Relaxed structures from a DFT study of Mg on Si's site next to interstitial Li in SiO2 (P3221)

They can include metastable forms and reference structures, such as a clean host or a free molecule. Learned potentials proposed many of the starting structures, and made any amorphous part.

A periodic cell (LiMgO96Si47, net moment 1 μB), relaxed in HSE06:
145
Lattice="-12.2981 4.2602 0 -2.4596 -12.7805 0 7.3788 4.2602 10.8321" pbc="T T T"
Si -6.047 -10.513 0.024
Si -13.454 -6.251 0.031
Si -11.029 -2.031 0.021
Si -1.101 -2.023 0.024
Si -8.524 2.23 0.005
O -2.152 -5.86 0.54
O -7.082 -6.036 0.631
O -7.072 2.493 0.644
O -4.618 -10.228 0.7
O -11.993 -6 0.66
O -9.575 -1.81 0.673
O -4.625 -1.757 0.671
O -11.946 2.416 0.674
O -9.537 -6.788 1.148
O -4.605 -6.691 1.12
O -7.093 -2.513 1.11
O -2.163 -10.963 1.202
O -12.055 -2.476 1.177
O -2.154 -2.493 1.151
O -9.499 1.644 1.15
O -4.61 1.764 1.162
Si -1.242 -6.467 1.732
Si -10.989 -6.549 1.799
Si -6.054 -6.499 1.788
Si -8.531 -2.295 1.799
Si -3.602 -2.257 1.812
Si -10.94 1.893 1.82
Si -6.066 2.004 1.803
Si -3.604 -10.705 1.871
O -1.935 -7.817 2.221
O -11.517 -7.945 2.385
O -6.544 -7.895 2.428
O -11.511 0.524 2.447
O -9.013 -3.685 2.457
O -4.116 -3.628 2.475
O -6.582 0.626 2.454
O -1.656 0.667 2.485
O -6.003 -5.376 2.948
O -5.976 3.133 2.948
O -10.88 -5.463 2.995
O -1.157 -5.417 2.957
O 1.465 -1.278 2.989
O -8.428 -1.173 2.954
O -3.497 -1.141 2.978
O -3.559 -9.622 3.054
Si -7.474 -8.526 3.584
Si -2.682 -8.341 3.573
Si -9.952 -4.303 3.615
Si -0.171 -4.328 3.599
Si -5.086 -4.234 3.617
Si -7.518 -0.015 3.599
Si -2.583 0.013 3.618
Si -9.964 4.22 3.576
O -3.723 -7.201 4.112
O -8.395 -7.374 4.234
O -10.879 -3.152 4.24
O -6.045 -3.081 4.207
O -8.479 1.098 4.246
O -1.092 -3.17 4.251
O 1.36 0.987 4.258
O -3.507 1.11 4.326
O -1.659 -8.636 4.71
O -8.953 3.628 4.706
O -4.105 3.622 4.75
O -9.034 -4.912 4.801
O 0.742 -4.942 4.772
O -4.206 -4.789 4.849
O -6.584 -0.603 4.776
O -1.602 -0.641 4.759
Si -8.451 -6.279 5.404
Si 1.282 -6.318 5.41
Si -3.66 -6.216 5.384
Si -1.21 -2.08 5.411
Si -6.095 -1.999 5.402
Si -8.526 2.243 5.38
Mg 1.311 2.522 5.372
Li 0.161 0.199 5.453
Si -3.592 2.269 5.452
O -2.192 -5.999 6.021
O -7.018 -6.004 6.062
O -9.581 -1.781 6.088
O -4.644 -1.798 6.066
O 0.241 -1.731 6.061
O -7.09 2.457 6.064
O -2.172 2.541 6.132
O 3.123 2.788 6.17
O 2.716 -2.477 6.518
O -4.594 -6.758 6.593
O 0.27 -6.827 6.552
O -7.105 -2.497 6.555
O -2.211 -2.532 6.571
O -4.624 1.774 6.586
O -6.947 5.92 6.594
O 0.23 1.622 6.655
Si -1.197 -6.553 7.161
Si -6.042 -6.528 7.241
Si -8.544 -2.252 7.225
Si -3.666 -2.3 7.243
Si 1.287 -2.256 7.205
Si -6.077 1.995 7.225
Si -1.169 1.978 7.284
Si 3.979 1.968 7.344
O -1.706 -7.932 7.825
O 0.759 -3.627 7.842
O 3.243 0.633 7.804
O -4.165 -3.678 7.897
O -9.022 -3.642 7.891
O -6.577 0.613 7.875
O -1.816 0.615 7.877
O -4.13 4.871 7.858
O -1.079 -5.431 8.327
O 1.35 -1.1 8.323
O -6.014 -5.429 8.422
O 3.832 -5.388 8.377
O -3.596 -1.198 8.412
O -6.023 3.135 8.368
O 3.994 3.04 8.528
O -1.103 3.085 8.467
Si -0.159 -4.296 8.997
Si -7.519 0.001 9.03
Si 2.286 0.035 8.974
Si -5.06 4.248 9.02
Si -0.15 4.249 9.021
Si 2.424 -8.51 9.109
Si -5.089 -4.284 9.075
Si -2.677 -0.041 9.054
O 1.397 1.195 9.63
O -1.063 5.418 9.642
O 1.449 -7.409 9.734
O -1.083 -3.163 9.667
O -6.013 -3.139 9.726
O 3.851 -3.104 9.66
O -3.617 1.067 9.739
O -5.985 5.403 9.668
O 0.798 -4.916 10.138
O 3.219 -0.595 10.113
O -4.16 -4.905 10.237
O -1.69 -0.663 10.169
O -6.588 -0.63 10.178
O -4.128 3.607 10.167
O 0.817 3.676 10.187
O 5.844 3.665 10.244
Si -1.157 -2.034 10.82
Si 3.77 -1.948 10.783
Si 1.311 2.282 10.821

A periodic cell (LiMgO96Si47, charge -1), relaxed in HSE06:
145
Lattice="-12.2981 4.2602 0 -2.4596 -12.7805 0 7.3788 4.2602 10.8321" pbc="T T T"
Si -6.058 -10.508 0.04
Mg -13.305 -6.006 0
Si -8.462 -6.291 0.051
O -6.96 -6.029 0.587
O -2.179 -5.995 0.583
O -11.574 -5.812 0.634
O -7.097 2.481 0.648
O -4.641 -10.237 0.719
O -9.567 -1.785 0.668
O -4.645 -1.783 0.656
O -12.055 2.556 0.653
O -9.584 1.78 1.089
O -2.227 -11.169 1.221
O -4.562 -6.761 1.195
O -12.021 -2.524 1.151
O -7.099 -2.492 1.151
O -2.21 -2.516 1.152
O -4.639 1.776 1.167
O -9.292 -6.812 1.327
Si -1.196 -6.538 1.741
Si -10.823 -6.483 1.812
Si -6.031 -6.529 1.805
Si -8.547 -2.262 1.817
Si -3.662 -2.287 1.827
Si -11.001 2.031 1.791
Si -6.088 2.017 1.81
Si -3.611 -10.798 1.852
O -11.472 -7.876 2.375
O -1.707 -7.899 2.425
O 0.76 -3.606 2.417
O -6.569 -7.902 2.451
O -4.158 -3.665 2.483
O -9.021 -3.641 2.488
O -6.593 0.634 2.458
O -1.82 0.631 2.464
O -1.101 -5.395 2.894
O 1.383 -1.089 2.915
O -3.55 -9.691 3.038
O -6.016 -5.414 2.978
O -3.595 -1.186 2.996
O -8.469 -1.121 2.957
O -6.012 3.144 2.96
O -10.75 -5.526 3.14
Si -9.96 4.328 3.528
Si -7.513 -8.516 3.607
Si -2.604 -8.529 3.603
Si -5.093 -4.281 3.648
Si -0.16 -4.281 3.566
Si -7.528 0.009 3.611
Si -2.677 -0.026 3.639
Si -9.897 -4.291 3.678
O -3.53 -7.373 4.235
O -1.075 -3.144 4.242
O 1.413 1.192 4.214
O -8.419 -7.373 4.285
O -10.864 -3.165 4.304
O -6.014 -3.136 4.303
O -3.626 1.07 4.331
O -8.458 1.155 4.252
O 0.79 -4.922 4.7
O -9.069 3.674 4.703
O -1.648 -9.105 4.776
O -4.169 -4.912 4.809
O -8.909 -4.828 4.841
O -1.699 -0.653 4.759
O -6.589 -0.625 4.751
O -4.121 3.608 4.75
Si -8.482 -6.257 5.444
Si -3.615 -6.294 5.42
Si 1.323 -6.265 5.412
Si -6.083 -1.988 5.442
Si -1.166 -2.026 5.404
Si -3.658 2.232 5.445
Si -8.546 2.316 5.372
Si 1.31 2.276 5.398
O -7.092 2.633 5.989
O -7.031 -6.073 6.106
O -2.164 -6.025 6.063
O 0.277 -1.762 6.061
O -9.548 -1.712 6.089
O -4.624 -1.741 6.074
O -2.207 2.442 6.106
O 2.739 2.506 6.107
O -2.175 -2.547 6.543
O 2.747 -2.437 6.532
O 0.276 1.744 6.519
O -4.59 -6.876 6.563
O 0.302 -6.743 6.566
O -7.099 -2.434 6.605
O -4.689 1.788 6.597
O -7.074 6.047 6.575
Si -6.028 -6.62 7.24
Si -1.148 -6.507 7.217
Si -3.617 -2.29 7.214
Si 1.307 -2.226 7.215
Si -6.169 2.038 7.174
Si -1.154 1.96 7.228
Si 3.775 2.01 7.234
Si -8.542 -2.18 7.27
O -6.826 0.682 7.689
O -4.152 -3.684 7.798
O -1.65 -7.888 7.874
O 3.242 -7.846 7.888
O 0.798 -3.605 7.872
O -1.627 0.583 7.908
O 3.278 0.636 7.907
O -4.144 4.785 7.851
O -5.907 -5.551 8.419
O -1.064 -5.381 8.364
O 3.771 -5.344 8.437
O -3.485 -1.192 8.383
O 1.377 -1.093 8.36
O -6.079 3.105 8.386
O -1.043 3.103 8.366
O 3.871 3.125 8.403
Si 2.33 -8.501 9.031
Si -5.074 -4.276 8.996
Si -0.127 -4.251 9.027
Si 2.297 0.034 9.043
Si -7.625 0.153 9.017
Si -5.082 4.19 9.017
Si -0.137 4.26 9.017
Si -2.565 -0.065 9.066
O 3.645 -2.929 9.516
O -6.088 -3.257 9.615
O 1.343 1.195 9.628
O 1.407 -7.41 9.748
O -1.065 -3.14 9.705
O -3.499 1.096 9.669
O -5.992 5.351 9.682
O -1.087 5.386 9.655
O -4.064 -4.871 10.127
O 0.807 -4.899 10.166
O -1.612 -0.66 10.22
O -6.671 -0.177 10.192
O -4.15 3.573 10.171
O 5.776 3.622 10.164
O 0.786 3.666 10.2
O 3.17 -0.528 10.277
Li -7.238 -4.014 10.828
Si 3.724 -1.96 10.799
Si -3.627 2.196 10.829
Si 6.181 2.194 10.829
Si 1.28 2.27 10.826
Si -1.155 6.532 10.791
